DFT results

At the r²SCAN level, TiSn2O6 [P42/mnm] shows a rms displacement along one axis at 298 K (Ti) of 0.063 Å, a rms displacement along one axis at 298 K (Sn) of 0.056 Å and a rms displacement along one axis at 298 K (O) of 0.072 Å. At the r2SCAN + spin-orbit coupling level, holes in CsCl-type RuSi [Pm-3m] (remark: The undoped crystal's own electrons and holes change the coefficient by 10 μV/K or more up to 10²⁰ per cm³ at 300 K, up to 10²¹ at 600 K and up to 10²¹ at 900 K, and the second set's often at heavier doping and lower temperature too. Those values, of which some even have their sign reversed, hang on the overlap, and on giving electrons and holes the same relaxation time. HSE06 gives these bands no gap) shows a Seebeck coefficient at 900 K (doping 1e+18 per cm³) of -9 μV/K, a Seebeck coefficient at 900 K (doping 1e+19 per cm³) of -9 μV/K, a Seebeck coefficient at 900 K (doping 1e+20 per cm³) of -8 μV/K and a Seebeck coefficient at 900 K (doping 1e+21 per cm³) of 0 μV/K. At the r2SCAN+rVV10 level, AsO₂ [Pnma] (300 K) shows a lattice thermal conductivity of 2.6 W/(m K), an isotopically pure lattice thermal conductivity of 2.6 W/(m K), a lattice thermal conductivity in 100 nm grains of 2.2 W/(m K), a lattice thermal diffusivity of 1.2 mm²/s, an isochoric heat capacity of 2.24 MJ/(m³ K) and a heat capacity weighted anharmonic linewidth percent of frequency of 2.5. At the r²SCAN level, AlInZnS₄ [I4̄] (remark: signs depend on the cell's orientation) shows an ions' part of the Pockels coefficient (r41) of -0.67 pm/V, an ions' part of the Pockels coefficient (r63) of -0.43 pm/V, an ions' part of the Pockels coefficient (r51) of 0.08 pm/V and an ions' part of the Pockels coefficient (r13) of 0.16 pm/V. At the r²SCAN level, NbBaF₇ [P2₁/m] shows a highest polar longitudinal frequency of 671 cm-1. According to r²SCAN, ZrHf₇O₁₆ [P1̄] has a rms displacement at 298 K (O, a) of 0.067 Å, a rms displacement at 298 K (O, b) of 0.067 Å and a rms displacement at 298 K (O, c) of 0.074 Å. At the r2SCAN + spin-orbit coupling level, Ca2Bi2Se5 [P-3m1] (remark: The undoped crystal's own electrons and holes change the coefficient by 10 μV/K or more up to 10¹⁸ per cm³ at 600 K and up to 10¹⁹ at 900 K, and the second set's often at heavier doping and lower temperature too. Those values, of which some even have their sign reversed, hang on the gap, and on giving electrons and holes the same relaxation time. r2SCAN usually makes a gap too narrow. HSE06 gives these bands a gap of 0.72 eV) shows a undoped conductivity over relaxation time (300 K) of 3.2e-05 ×10¹⁸ per Ω m s, a undoped conductivity over relaxation time (600 K) of 0.014 ×10¹⁸ per Ω m s and a undoped conductivity over relaxation time (900 K) of 0.13 ×10¹⁸ per Ω m s. According to r²SCAN, RhCuO₂ [P6₃/mmc] has a mean phonon frequency (Cu) of 165 cm-1, a mean phonon frequency (Rh) of 260 cm-1 and a mean phonon frequency (O) of 531 cm-1. According to HSE06, conduction electrons in Ruddlesden–Popper Ti₂Nd₂O₅S₂ has a highest power factor over relaxation time (300 K) of 9.5 ×10¹⁰ W/(m K² s), a highest power factor over relaxation time (600 K) of 19 ×10¹⁰ W/(m K² s) and a highest power factor over relaxation time (900 K) of 28 ×10¹⁰ W/(m K² s). According to HSE06, Ba2Sn3O8 [C2/m] has an electronic permittivity of 3.38, a refractive index of 1.84, a birefringence of 0.082, a reflectance below the gap of 0.087 and an electronic polarisability of 22.3 Å³ per formula unit. At the r2SCAN+U level, MgMnVF6 [P42nm] shows a rms displacement along one axis at 298 K (Mg) of 0.084 Å, a rms displacement along one axis at 298 K (Mn) of 0.087 Å, a rms displacement along one axis at 298 K (V) of 0.077 Å and a rms displacement along one axis at 298 K (F) of 0.107 Å. According to r2SCAN and HSE06, Cr₄MnZnS₈ [F4̄3m] (remark: signs depend on the cell's orientation) has a piezoelectric strain coefficient (d14) of 1.4 pC/N. According to r2SCAN+rVV10, AlAgSiSe₄ [I4̄] (remark: without LO-TO splitting) has a highest zone-center phonon of 421 cm-1. At the r²SCAN level, NaClO₄·H₂O [C2/c] (remark: without LO-TO splitting) shows a highest zone-center phonon of 3756 cm-1. At the HSE06 + spin-orbit coupling level, holes in chalcopyrite ZnSnP2 [I-42d] shows a highest power factor over relaxation time (300 K) of 14 ×10¹⁰ W/(m K² s), a highest power factor over relaxation time (600 K) of 42 ×10¹⁰ W/(m K² s) and a highest power factor over relaxation time (900 K) of 74 ×10¹⁰ W/(m K² s). At the HSE06 + spin-orbit coupling level, conduction electrons in TeSe₃O₉ [Cc] shows a Seebeck coefficient at 600 K (doping 1e+18 per cm³) of -690 μV/K, a Seebeck coefficient at 600 K (doping 1e+19 per cm³) of -492 μV/K, a Seebeck coefficient at 600 K (doping 1e+20 per cm³) of -294 μV/K and a Seebeck coefficient at 600 K (doping 1e+21 per cm³) of -102 μV/K.